Compound, Space group, Case, Method, Remark, Result
BiTlF6, R-3, "Pb substituting for Bi, 1 in 4", PBEsol, doubtful: it relaxed to a cell whose proportions differ from the given one's by over 8%, net spin moment of the cell 0.990 μB; largest spin moment on one atom 0.286 μB
C6 Cr3 Nb1 Ta2, P3m1, "Cl_{C} (site 5 of 6), 1 in 24", HISS, -, net spin moment of the cell 25.19 μB; largest spin moment on one atom 2.357 μB
Ag2 Cd1 Se4 Si1, I4̄2m, "Sb_{Cd}, 1 in 4", PBEsol, doubtful, net spin moment of the cell 0.185 μB; largest spin moment on one atom 0.045 μB
MgCd2ZnTe4, R3m, "Sb substituting for Te (next to 1 Cd and 3 Zn), 1 in 16", r2SCAN+rVV10, doubtful, net spin moment of the cell 0.438 μB; largest spin moment on one atom 0.077 μB
orthorhombic perovskite calcium zirconium oxide, -, "Ta_{Ca}, 1 in 8", r2SCAN, -, net spin moment of the cell 1 μB; largest spin moment on one atom 0.363 μB
Cs1 K1 O2, C2/c, "V_{K}⁰, 32-atom cell", PBEsol, -, net spin moment of the cell 0.999 μB
antifluorite lithia, -, "Hg_{Li}, 1 in 32", PBEsol, -, net spin moment of the cell 1 μB; largest spin moment on one atom 0.129 μB
Ca1 Ni2 O8 P2, R3̄, "V_{O}⁰ (1-fold site), 52-atom cell", PBEsol, -, net spin moment of the cell 0.000 μB; largest spin moment on one atom 1.569 μB
chalcopyrite magnesium germanium arsenide, -, "Nb_{Mg}, 1 in 10", BLYP, -, net spin moment of the cell 1.023 μB; largest spin moment on one atom 0.643 μB
Mo3 S1 Se7 W1, P3m1, "vanadium dopant on a molybdenum site (site 1 of 3), 1 in 12", r2SCAN+rVV10, "doubtful: the moment doesn't fit the electron count, so bands are partly filled on this k-mesh", net spin moment of the cell 0.750 μB; largest spin moment on one atom 0.607 μB
B2 O9 S2, -, "V_{B}⁰ in a sheet, 52-atom cell", PBEsol, -, net spin moment of the cell 3 μB; largest spin moment on one atom 0.775 μB
As2 Cu2 K3 Na1, Pm, "V_{As}⁰ (9-fold site), 32-atom cell", r2SCAN, -, net spin moment of the cell 1 μB; largest spin moment on one atom 0.065 μB
GeSi5, Cc, "neutral Si vacancy (site 1 of 5), 72-atom cell", PBEsol, doubtful: a label or description may not fit the structure that was computed, net spin moment of the cell 0.500 μB; largest spin moment on one atom 0.084 μB
Ag2 Br4 Li1 Rb1, I222, "Zn_{Ag}, 1 in 8", r2SCAN+D3(BJ)-ATM, -, net spin moment of the cell 1 μB; largest spin moment on one atom 0.223 μB
CuC₄N₂H₄Cl₂, -, "Cd_{Cu} in a sheet, 1 in 4", LDA, "doubtful: the run may have ended in a false, metastable or unconverged electronic or spin state", net spin moment of the cell 0.000 μB; largest spin moment on one atom 0.000 μB
Ir1 La6 O12, R3̄, "V_{O}⁰ (next to 1 Ir), 38-atom cell", vdW-DF-C09, -, net spin moment of the cell 4 μB; largest spin moment on one atom 1.146 μB
Al1 In1 N2, R3m, "V_{N}⁰ (next to 4 In), 32-atom cell", r2SCAN, "doubtful: the moment doesn't fit the electron count, so bands are partly filled on this k-mesh", net spin moment of the cell 0.625 μB; largest spin moment on one atom 0.051 μB
In3 Sc1 Se6 Y2, C2/m, "Gd_{Y}, 1 in 6", r2SCAN, -, net spin moment of the cell 7 μB; largest spin moment on one atom 7.018 μB
BaMoO4, C2/c, "As substituting for Mo, 1 in 4", mBJ, -, net spin moment of the cell 1 μB; largest spin moment on one atom 0.261 μB
C4 Cu1 K3 N4, R3c, "B_{C} (2-fold site), 1 in 8", r2SCAN, -, net spin moment of the cell 1 μB; largest spin moment on one atom 0.198 μB
CsVF3, Pm-3m, "neutral Cs vacancy, 40-atom cell", PBEsol, doubtful, net spin moment of the cell 0.001 μB; largest spin moment on one atom 2.277 μB
Ag1 Au2 Co1 In1, P3m1, "Al_{Co}, 1 in 6", HISS, doubtful, net spin moment of the cell 10.66 μB
Co2 Cu5 Pt1, Cmmm, "Ru_{Co} (next to 2 Co and 10 Cu), 1 in 8", LDA, doubtful, net spin moment of the cell 12.77 μB
Cd2HgZnSe4, Amm2, "neutral Hg vacancy, 32-atom cell", PBEsol, doubtful, net spin moment of the cell 0.386 μB; largest spin moment on one atom 0.050 μB
diamond cubic silicon, Fd3̄m, "Ir_{Si}, 1 in 54", PBEsol+SOC, "doubtful: the moment doesn't fit the electron count, so bands are partly filled on this k-mesh", "net spin moment of the cell 0.732 μB; largest spin moment on one atom 0.187 μB; largest orbital moment on one atom, in size 0.057 μB"
Ca1 Mg1 O8 Sc4, R3m, "Ti_{Sc} (4-fold site), 1 in 16", r2SCAN, -, net spin moment of the cell 1 μB; largest spin moment on one atom 0.653 μB
Cd1 Mg1 O4 Zn2, R3m, "Bi_{Cd}, 1 in 4", r2SCAN, -, net spin moment of the cell 0.904 μB; largest spin moment on one atom 0.064 μB
In1 N4 Sc1 Y2, Cmmm, "V_{In}⁰, 32-atom cell", SCAN+rVV10, "doubtful: the moment doesn't fit the electron count, so bands are partly filled on this k-mesh", net spin moment of the cell 2.395 μB; largest spin moment on one atom 0.288 μB
Ga2 S1 Se1, -, "Bi_{Se} in a sheet, 1 in 8", LDA, doubtful, net spin moment of the cell 0.344 μB; largest spin moment on one atom 0.058 μB
zinc(II) oxide, P3m1, "Ag_{Zn}, 1 in 18", r2SCAN, -, net spin moment of the cell 1 μB; largest spin moment on one atom 0.266 μB
Al2 Nb1 O8 Ta1, C2, "V_{Al}⁰ (site 1 of 2), 24-atom cell", PBEsol+SOC, -, "net spin moment of the cell 2.975 μB; largest spin moment on one atom 0.570 μB; largest orbital moment on one atom, in size 0.003 μB"
O7 Sr1 V3, Pmmn, "Au_{V} (10-fold site), 16.7% Au", r2SCAN+D3(BJ)-ATM, -, net spin moment of the cell 4 μB; largest spin moment on one atom 0.764 μB